compound & symmetry & system & functional & remark & result \\
\hline
TaNbPd2 & Pmma & 1 + 1 superlattice & r²SCAN & - & formation energy -0.34 eV per atom \\
RbSScSe & #7 & 2 + 2 superlattice & GGA-PBEsol & doubtful & electron effective mass 0.75 electron masses \\